First-principles data

[SevenNet-0 (machine-learned potential)] cubic CsPbCl3, (001) plane strained biaxially by +1.6% (remark: without LO-TO splitting): highest optical phonon frequency at Γ = 107 cm^-1
[LDA] TaTe2 (R-3m), uniaxially strained by -1.5% along [11-20] (remark: without LO-TO splitting): highest optical phonon frequency at Γ = 221 cm^-1